Calculated properties

r²SCAN gives h-BN-type zinc(II) oxide (P6_3/mmc) a formation energy per atom of -1.58 eV per atom. In experiments on ZnO (P63mc), the formation enthalpy is -348 kJ/mol (298 K).
r²SCAN predicts that Cr2SeS2 (P-1) has a formation energy per atom of -0.97 eV per atom.